Simulation summary

According to HSE, W on Hf's site next to Y on Zr's site in HfZrO4 (Pc) (polar orthorhombic phase, Hf and Zr in alternate (001) planes, charge -1, spin 1, about C1 symmetry, nucleus: Zr with 7 O at 2.04 to 2.25 Å, 3.44 Å from the atom with the most spin) (remark: hardly checked against measurements for such a metal; the isotropic part is numerically unsure by about 3 MHz; the isotropic part lacks core polarization) has a ⁹¹Zr principal hyperfine coupling constant of smallest magnitude of -5.80 MHz, an intermediate-magnitude principal value of the ⁹¹Zr hyperfine tensor of -6.38 MHz and a zirconium-91 principal hyperfine coupling (largest in magnitude) of -7.11 MHz.